| Formula | Space group | Theory | Result |
|---|---|---|---|
| Nb₆VIn | Pm3̄ | r2SCAN meta-GGA | slope of ln(magnetic moment) vs. ln(volume) 3.92; bulk modulus (K) 166 GPa |
| Sc₂FePt₃Si₄ | P4̄m2 | r2SCAN meta-GGA | Drude plasma energy ħΩ_p 2.77 eV; rms Fermi velocity ⟨v_F²⟩^(1/2) 3.11 ×10⁵ m/s; bulk resistivity × electron mean free path 21.5 ×10⁻¹⁶ Ω m²; min. plasma freq. 1.89 eV; maximum plasma frequency 3.12 eV; resistivity × MFP along the best axis 17.3 ×10⁻¹⁶ Ω m² |
| LaMgPd | Pnma | r2SCAN meta-GGA | real part of the dielectric function at 633 nm -5.1; imaginary part of the dielectric function at 633 nm 15 |
| Sc₄AuZn₃ | P4/mmm | r2SCAN meta-GGA | optical reflectivity R at 450 nm 42 %; optical reflectivity R at 550 nm 46 %; optical reflectivity R at 633 nm 49 %; optical reflectivity R at 650 nm 50 % |
| C12H20CoN2O12 | P-1 | r²SCAN+U+rVV10 | mean Bader basin volume V_Bader of N 9.2 Å3; mean Bader basin volume V_Bader of H 3.2 Å3; mean Bader basin volume V_Bader of Co 9.2 Å3; mean Bader basin volume V_Bader of C 9.2 Å3; mean Bader basin volume V_Bader of O 16.6 Å3 |
| LaAu₂O₄ | C2/c | r2SCAN meta-GGA | electron band mass 6.40 m0 |
| Cs₂Pd₃Te₄ | Fmmm | r²SCAN+rVV10 | 5p-projected electron count per Cs site in the occupied bands 6.0; occupied Cs 5p band centre relative to the VBM -9.11 eV; 4d-projected electron count per Pd site in the occupied bands 9.3; occupied Pd 4d band centre relative to the VBM -2.74 eV; 5s-projected electron count per Te site in the occupied bands 1.8; occupied Te 5s band centre relative to the VBM -11.29 eV |
| CaNi₂As₂ | I4/mmm | r2SCAN meta-GGA | nearest-neighbour Ni–As distance 2.34 Å; nearest-neighbour Ca–As distance 3.15 Å |
| Ba₂SrSn₂As₄ | C2/m | r²SCAN+rVV10 | 5d-projected local density of states at the Fermi level per eV per barium atom 0.082; 4d-projected local density of states at the Fermi level per eV per strontium atom 0.031; 5s-projected local density of states at the Fermi level per eV per tin atom 0.10; 5p-projected local density of states at the Fermi level per eV per tin atom 0.098; 4s-projected local density of states at the Fermi level per eV per arsenic atom 0.014; 4p-projected local density of states at the Fermi level per eV per arsenic atom 0.10 |
| Y₂Zn₃Al | Fmmm | r2SCAN meta-GGA | ⟨q_Bader⟩(Y) 1.61 e; ⟨q_Bader⟩(Zn) -1.04 e; ⟨q_Bader⟩(Al) -0.11 e |
| Cu3AuIn | Imma | r2SCAN meta-GGA | maximum ρλ over the transport axes 12.4 ×10⁻¹⁶ Ω m² |
| ScPt₅ | Cmmm | r2SCAN meta-GGA | mean Bader basin volume V_Bader of Sc 8.9 Å3; mean Bader basin volume V_Bader of Pt 17.0 Å3 |